Calculated properties

Crystal	Symmetry	System	Theory	Remark	Result
N2H4(ads) on PhEt/Mo(110) (PhEt coverage 1.7 nm⁻²)	-	1.75 nm² cell, PhEt: ethylbenzene	rev-vdW-DF2	the search may have missed a lower arrangement of the layer	nearest surface Mo distance from adsorbate N 2.31 Å; longest N-H bond length in the adsorbate 1.04 Å; internal N-N bond length of the adsorbate 1.46 Å
a free-standing (-111) film of 5 cation layers cut from monoclinic (P21/c) Hf0.5Zr0.5O2	-	Hf and Zr in alternate planes, at -3% biaxial strain, bare	r²SCAN+rVV10	not checked against measurements; the k-mesh can miss a band edge	ionization energy of the surface with the higher vacuum level 7.13 eV; IE (lower-E_vac face) 7.05 eV; electron affinity (EA) at the higher-vacuum-level face 3.01 eV; electron affinity relative to the lower of the film's two vacuum levels 2.93 eV; calculated band gap (counting any surface states) 4.12 eV
H_i point defect near the interface of a-Al2O3 on a-InGaZnO4	-	distance to interface 1 = 2.1 Å, in a-InGaZnO4, CN(O) = 1 at q = +1, CN(Zn) = 1 at q = -1	TASK	one site in one model; the same calculation in HSE06 missed its lab check	U_eff (q = 0) -4.60 eV
OH-terminated a-MoO3 (4.1 OH/nm²) as a model for molybdenum native oxide	-	reaction O-H* + HfCl4 → O-HfCl3* + HCl at a full inhibitor layer of 3-hexyne (bound by hexyne + H* → C6H11*; 2.7 per nm²), less one molecule per cell,, supercell area of 1.46 nm²	optB88-vdW//r²SCAN+rVV10	not checked against measurements; a surface atom is drawn up, over an unknown barrier; from a constrained structure, not a true saddle; one patch of a glass that a learned potential made; the products lie above the transition state	ETS relative to the separated reactants -0.83 eV; inhibitor-induced shift in transition-state energy (inhibited minus uninhibited surface, each at its best site) -0.17 eV
the gas-phase dissociative ionization e⁻ + As(iPr)Cl2 → AsCl2⁺ + iPr + 2 e⁻	-	-	r²SCAN-D4//ωB97X-D3(BJ)	not checked against measurements	thermodynamic threshold (T = 0 K) 10.90 eV
an interstitial O2 molecule in amorphous In-Ga-Zn oxide (In:Ga:Zn = 1:2:1)	-	at a site beside a void where it rests at charge 0 as a triplet O2 molecule, with O bonded to In at 2.59 Å, and O bonded to In at 2.45 Å, Fermi level at the conduction band minimum, against O2 gas	HSE06 (relaxed in HSE06)	a learned potential made the glass; not checked against measurements, and a related check on crystals missed; without dispersion; one site in one model	E^f (q = 0) 0.71 eV; E^f (q = -2) -1.22 eV
free-standing TiO2 in the rutile structure (P42/mnm, (001) slab, thickness = 10 cation layers)	-	pristine surfaces, ε_biaxial = +2%	r²SCAN+rVV10	not checked against measurements	mean cation–anion bond length in cation layer 1 (numbered from the higher-vacuum-level side) 1.825 Å; mean cation–anion bond length in cation layer 2 (numbered from the higher-vacuum-level side) 1.938 Å; mean cation–anion bond length in cation layer 3 (numbered from the higher-vacuum-level side) 1.927 Å; mean cation–anion bond length in cation layer 4 (numbered from the higher-vacuum-level side) 1.942 Å; mean cation–anion bond length in cation layer 5 (numbered from the higher-vacuum-level side) 1.942 Å; mean cation–anion bond length in cation layer 6 (numbered from the higher-vacuum-level side) 1.942 Å
clean NiAl(110) surface	-	N atom (in N2; bonded to N) of reacted N2O (split into N2 (on Ni) and O (on Al and Ni)), at a coverage of 1.08/nm²	RPBE ΔSCF on r²SCAN+rVV10 geometries	its lab check passed, but had no case like this; other products may be lower	BE(N 1s) relative to the Fermi edge with single-line experimental calibration 399.14 eV
gaseous Nb(OH)3⁻	-	doublet, anion of: trihydroxoniobium	ωB97X-D3(BJ)	-	shortest Nb–O bond length (central atom to ligand) 1.939 Å; center-to-ligand d_max(Nb–O) 1.963 Å; smallest angle subtended at niobium by two bonded oxygen atoms 109 °; ∠(O–Nb–O)_max 130 °
GaMe3 adsorbed on β-Si3N4(0001) with 6.0 NH2 and 6.0 NH per nm²	-	coverage 0.67 per nm², intact	RPA+rSE@PBEsol//r²SCAN+rVV10	not checked against measurements	adsorption energy, defined as E(adsorbate/surface) − E(surface) − E(free adsorbate) -1.03 eV
the gas-phase reaction Ga(SiH3)3 → Ga(SiH3)2 + SiH3	-	-	ωB97M-V//PBE0-D3(BJ)	not checked against measurements	BDE_298 276.4 kJ/mol; Gibbs free energy of reaction at 298 K and 1 bar 232 kJ/mol; Gibbs free energy of reaction at 500 K and 1 bar 201 kJ/mol; Gibbs free energy of reaction at 700 K and 1 bar 169 kJ/mol
α-alumina	-	Al monovacancy, charge +2, spin 3/2, about C1 symmetry, nucleus: O with 1 O at 1.48 Å and 2 Al at 2.07 to 2.08 Å, 2.71 Å from the atom with the most spin	hybrid DFT (HSE06)	a lower, rearranged state exists; the state is in doubt	¹⁷O isotropic hyperfine coupling constant -5.36 MHz; oxygen-17 anisotropic hyperfine constant b, defined by A∥ = a + 2b -1.81 MHz; oxygen-17 quadrupole coupling constant (QCC) -20.4 MHz; asymmetry parameter of the electric-field-gradient (EFG) tensor 0.25; Voronoi atomic spin population ρ 0.057 electrons; s-orbital spin population in the atom's PAW sphere 0.002 electrons
a stack of amorphous Al2O3 on amorphous SiO2	-	interface 2	hybrid DFT (HSE06)	one small model of the interface; this method missed its lab check	hole barrier from the VBM of amorphous Al2O3 to the VBM of amorphous SiO2 (valence band offset) 0.48 eV; CBO, CBM of a-SiO2 minus CBM of a-Al2O3 1.55 eV
a Si dangling bond (backed by two Si and one O) near the interface of SiO2 on Si(001)	-	1.2 Å into the Si from interface 1, total charge 0, reaction: Si• + NH3 → Si-NH2 + H	r²SCAN+rVV10	one path at one site in one model; the released atom ends up bonded, not free; an end point may not be fully relaxed; not checked against measurements	initial-state energy relative to the isolated neutral dangling bond and gas-phase NH3 -0.31 eV
pristine surface of amorphous InGaZnO4	-	C atom (in C5HF6O2; bonded to O and 2 C; one of 2 alike) of reacted hexafluoroacetylacetone (enol) (split into C5HF6O2 (on In and Zn) and H (on O)), at a coverage of 0.86/nm²	r²SCAN on r²SCAN+rVV10 geometries	one small patch, and a learned potential made the glass; other products may be lower	ground-state Bader charge of C 0.90 e; initial-state ΔBE(C 1s) range across like atoms (max − min) 0.05 eV
amorphous In-Zn-O with In:Zn = 1:3	-	O atom (bonded to 2 In and 2 Zn; 2.92 Å from the defect) at an O vacancy holding two H (charge +2; as one H on metal and a hydroxyl; the missing O was bonded to 3 In and 1 Zn; nearest metals Zn at 2.1 Å, In at 2.1 Å, In at 2.2 Å, In at 2.7 Å and Zn at 2.8 Å)	DFT (r2SCAN)	not checked against measurements; a learned potential made the glass; without the cell's charged background, about 0.2 eV higher per unit of positive charge; with the core hole its sign may differ	O 1s BE shift (initial state only) vs. mean O BE of the defect-free film 0.35 eV; initial-state O 1s core-level shift (CLS) from the same atom's binding energy in the pristine structure -0.10 eV
α-quartz silica	P3221, trigonal	complex of Mg at the Si position and F at the O position, charge 0, spin 1/2, about C1 symmetry, nucleus: F with 1 Si at 1.63 Å and 1 Mg at 1.95 Å, part of the defect, 2.98 Å from the atom with the most spin	hybrid DFT (HSE06)	HSE06, which gave the structure, may spread the hole too far; in a test radical the isotropic part was over 25% off the all-electron value	¹⁹F principal hyperfine coupling constant (smallest in magnitude) 1.75 MHz; ¹⁹F principal hyperfine coupling constant (intermediate in magnitude) -4.92 MHz; ¹⁹F principal hyperfine coupling constant (largest in magnitude) -5.17 MHz; core-electron contribution A1c to the ¹⁹F Fermi contact term 0.08 MHz
a-InGaZnO (In:Ga:Zn = 10:1:1)	-	O atom (bonded to 3 In at 2.03 to 2.19 Å), quenched sample no. 3, free of defects	LAK on r²SCAN geometries	such values missed their lab check; a learned potential made the glass	C_Q (e²qQ/h) of ¹⁷O 3.16 MHz
the gas-phase dissociative ionization e⁻ + IrO2I → IrO2 + I⁺ + 2 e⁻	-	-	CCSD(T)//ωB97X-D3(BJ)	not checked against measurements; some of this molecule's thresholds have a large triples correction; includes a large, rough spin-orbit shift	thermodynamic threshold (T = 0 K) 12.81 eV
Ge (germanium)	-	complex of an interstitial H atom and a vacancy, at the measured lattice, charge -3, C3v symmetry, local vibrational mode: the highest of 2, mainly a stretch of Ge-H	hybrid DFT (HSE06)	the cell may be too small	harmonic vibrational frequency (64-site supercell, single k-point) 1980 1/cm
aqueous cleavage of the Al-O bond of Al(OH)2(H2O)-OSi(OH)3 (a cluster model of a silicate of Al) by two HF	-	pathway with the new ligand coordinating to the metal first, 3 additional explicit waters, preformed etchant complex at 1 mol/L	ωB97M-V/C-PCM//B3LYP-D4	this method missed its lab check; includes the metal's uptake of water; the metal may hold too few waters; forms with a further bridge, which can be much lower, were left out	relative Gibbs energy of the pre-reactive complex (25 °C, separated reactants as zero) -27.1 kJ/mol; ΔG‡(TS1) vs. separated reactants (Al–F formation + H transfer, 25 °C) 2.8 kJ/mol; relative Gibbs energy of intermediate 1 (bond intact, new group other than H2O on the metal center, 25 °C, separated reactants = 0) -67.9 kJ/mol; G(TS2) − ΣG(isolated reactants) for the Al–F bond-forming step at 25 °C -35.4 kJ/mol; Gibbs energy of the 2nd intermediate with respect to the infinitely separated reactants at 25 °C (bond retained, new group other than water coordinated to the metal) -106.5 kJ/mol; ΔG(TS3, 2 H transfers) vs. separated reactants at 25 °C -60.7 kJ/mol
cubic CdTe (cadmium telluride)	F-43m, cubic	three-layer (111) twin lamella, both boundaries taken together	PBEsol on r²SCAN geometries	not checked against measurements	fault energy per unit area 11.7 mJ/m²
ferroelectric t-PbZr0.5Ti0.5O3(001) (P4mm) between (001)-oriented aluminum plates with no voltage across them	-	17 cation planes thick, ending in PbO, ordered alloy, fcc Al strained to fit the film, abrupt single-domain model, at the interface that the polarization points away from	r²SCAN+rVV10	not checked against measurements; an electrode reconstructed	number of contacts from film O to electrode Al, normalized by interface area 6.3 per nm²; d_min(O_film–Al_electrode) 1.72 Å; mean contact distance d(O_film–Al_electrode) 1.73 Å; number of contacts from film Pb to electrode Al, normalized by interface area 6.3 per nm²; d_min(Pb_film–Al_electrode) 3.17 Å; mean contact distance d(Pb_film–Al_electrode) 3.17 Å
the gas-phase dissociation TiFCl3⁺ → TiFCl2⁺ + Cl	-	-	ωB97M-V//ωB97X-D3(BJ)	not checked against measurements	energy change on dissociation at 0 K 1.52 eV